First-principles data

* a-InGaZnO (In:Ga:Zn = 4:1:1), H atom (of a hydroxyl; nearest O at 0.969 and 2.29 Å; its O has Zn at 2.06 Å (which has 4 O), In at 2.28 Å (6 O), In at 2.32 Å (5 O)) at interstitial H (charge -1; as a hydroxyl; nearest metals Zn at 2.4 Å, In at 2.6 Å, In at 2.7 Å, In at 3.0 Å and In at 3.3 Å): r²SCAN (remark: such values missed their lab check, which had only other elements; a learned potential made the glass; metals trap two of the electrons, and in HSE06 such forms are almost never as stable as charge +1; includes a lasting rearrangement of the glass) ²H C_Q 0.292 MHz, electric field gradient asymmetry parameter 0.04